Computed values

We ran optB88-vdW on gold on the rhodium site (10-fold site) in YRh₄Ga₆ in P6̄m2, No. 187 (substituted fraction x = 1/12) and found that its electronic density of states near the Fermi level (within about 0.4 eV) is 0.419 states/eV per atom.

When a neutral copper vacancy in CoNiCuAl₂ in P3m1, No. 156 (30 atoms per supercell) is calculated with LDA, the electronic density of states near the Fermi level (within about 0.4 eV) is 0.613 states/eV per atom.

We ran PET-OMAD-S (machine-learned potential) on the (101) surface of alpha-CuAlBr4 in P-42c (5.0 Å film) and found that its specific surface energy is 0.1 J/m².

When ordered CsZn₃.₅Cd₀.₅PAs₂ in Fmm2, No. 42 is calculated with N12, the computed band-gap energy is 0.0 eV.

When the (110) surface of ZrAlMoN3 in I4mm (8.6 Å film) is calculated with PET-OMAD-S (machine-learned potential), the specific surface energy is 1.2 J/m².

We ran r²SCAN on Pd7Ni5 in C2/m and found that its shortest interatomic distance is 2.540 angstrom.

When sulfur on the selenium site (3-fold site) in a sheet of SbSe₂ (substituted fraction x = 1/48) is calculated with mBEEF, the E_vac − E_VBM is 5.5 eV.

When iodine on the sulfur site (site 2 of 2) in Sc₆Ge₂PS₃ in P1̄, No. 2 (substituted fraction x = 1/9) is calculated with r²SCAN, the electronic density of states near the Fermi level (within about 0.4 eV) is 0.267 states/eV per atom.

We ran BLYP on TaVMo in Imma, No. 74 (remark: doubtful: it includes the strain energy of another functional's geometry) and found that its ΔEf is -0.1 eV/atom.

We ran r²SCAN on a neutral sulfur vacancy (site 5 of 5) in TiSn₃S₅Se₃ in P1, No. 1 (24-atom supercell, elemental reference states) (remark: doubtful: it includes the strain energy of another functional's geometry) and found that its E_f is 1.3 eV.

We ran PBEsol on a neutral Hg vacancy (site 4 of 4) in Hg2Zn2SeTe3 in Pm (32-atom cell) and found that its computed energy of the lowest unoccupied state relative to the highest occupied state is 0.000 eV.

When the (0 1 0) facet of ordered CdS₀.₇₅Te₀.₂₅ in Cm, No. 8 (4.2 Å thick film) is calculated with HISS+SOC, the E_vac − E_VBM is 6.7 eV.

We ran HSE12 on the (1 1 0) facet of LaY₃In₂ in Pmc2₁, No. 26 (14.0 Å thick film) (remark: doubtful: it includes the strain energy of another functional's geometry) and found that its specific surface energy is 1.1 J/m².

When ordered Mg₀.₅Cd₀.₅S₀.₅Te₀.₃₇₅Se₀.₁₂₅ in I4/mmm, No. 139 is calculated with HSE06 (remark: doubtful: the cell and its end members may not have kept one structure), the enthalpy of mixing ΔH_mix from the P4/mmm end members MgCdSSe and MgCdSTe is 7.044 meV per atom.

We ran r²SCAN on the (101̄1) facet of YTi₆Sn₄ in R3̄m, No. 166 (4.8 Å thick film) and found that its workfunction is 4.1 eV.

We ran r²SCAN on Sr₂PdNiAs₄ in Amm2, No. 38 and found that its ΔEf is -0.8 eV/atom.